Computed values

Formula  Space group  Method  Result
NiV$_5$  Cmmm, No. 65  r²SCAN  elastic constant (C11) 284 GPa
Ba2Ag3In5  P-4m2  r²SCAN  elastic constant (C44) 12.0 GPa
Pt$_3$TaCa$_2$Ge$_4$  P$\bar{4}$m2, No. 115  r²SCAN  elastic constant (C44) 22.8 GPa
Ru2CuZn9  P4/mmm  r²SCAN  elastic constant (C11) 172 GPa; elastic constant (C12) 138 GPa
SnRh$_2$SrP  P4/nmm, No. 129  r²SCAN  elastic constant (C11) 149 GPa; elastic constant (C12) 79.1 GPa; elastic constant (C13) 110 GPa; elastic constant (C33) 187 GPa; elastic constant (C44) 56.4 GPa; elastic constant (C66) 34.0 GPa
MnW$_4$Nb$_5$  P4/mmm, No. 123  r²SCAN  elastic constant (C44) 44.6 GPa
Sn$_4$PdRh$_3$Sr$_2$  P$\bar{4}$m2, No. 115  r²SCAN  elastic constant (C44) 15.7 GPa
Ba2GaBi5  I4mm  r²SCAN+rVV10  elastic constant (C11) 51.3 GPa; elastic constant (C12) 39.3 GPa; elastic constant (C13) 10.7 GPa; elastic constant (C33) 32.8 GPa
InTi$_3$N  Cmmm, No. 65  r²SCAN  elastic constant (C44) 42.6 GPa
Au$_5$Mg$_4$Sb  P4/mmm, No. 123  r²SCAN  elastic constant (C44) 26.1 GPa
Ga$_5$Sr$_6$  Immm, No. 71  r²SCAN  elastic constant (C12) 13.9 GPa
CoMn$_4$Ti$_5$  P4/mmm, No. 123  r²SCAN  elastic constant (C44) 50.2 GPa; elastic constant (C66) 58.5 GPa
Mn$_3$CoMgO$_8$  Cm, No. 8  r²SCAN+U  elastic constant (C46) 22.4 GPa
Ga$_2$RuMg$_8$  C2/m, No. 12  r²SCAN  elastic constant (C55) 17.9 GPa; elastic constant (C25) 0.9 GPa
Cr$_2$WV  Fm$\bar{3}$m, No. 225  r²SCAN  elastic constant (C44) 63.2 GPa
AlMn$_2$TiC$_2$  P6$_3$/mmc, No. 194  r²SCAN  elastic constant (C12) 85.8 GPa
InAu$_3$Sr$_2$Ge$_4$  P$\bar{4}$m2, No. 115  r²SCAN  elastic constant (C44) 18.7 GPa
V$_2$Te$_3$  P$\bar{1}$, No. 2  r²SCAN  elastic constant (C46) 2.9 GPa
Sr2NiIr3Si4  P-4m2  r²SCAN  elastic constant (C11) 187 GPa; elastic constant (C12) 109 GPa; elastic constant (C13) 115 GPa; elastic constant (C33) 156 GPa; elastic constant (C44) 67.8 GPa; elastic constant (C66) 31.1 GPa
Mo$_{15}$Se$_{19}$  R$\bar{3}$c, No. 167  r²SCAN  elastic constant (C44) 28.8 GPa; elastic constant (C14) 13.7 GPa
FeCoY$_2$O$_6$  C2/m, No. 12  r²SCAN+U  elastic constant (C46) -13.2 GPa
AlMn$_3$Ti$_4$  P4/mmm, No. 123  r²SCAN  elastic constant (C44) 68.1 GPa
Ru$_5$Zr$_2$Si$_3$  Cmc2$_1$, No. 36  r²SCAN  elastic constant (C44) 78.5 GPa
CoFe$_3$  Cmmm, No. 65  r²SCAN  elastic constant (C22) 313 GPa
InRhHf  P$\bar{6}$2m, No. 189  r²SCAN  elastic constant (C33) 195 GPa
RhMn$_2$S$_6$  C2/m, No. 12  r²SCAN+rVV10  elastic constant (C66) 16.0 GPa; elastic constant (C25) 4.0 GPa
SnPdRhLaAs  P4/nmm, No. 129  r²SCAN  elastic constant (C44) 20.6 GPa
Mn$_2$BiCaO$_6$  Pmn2$_1$, No. 31  r²SCAN+U  elastic constant (C44) 41.6 GPa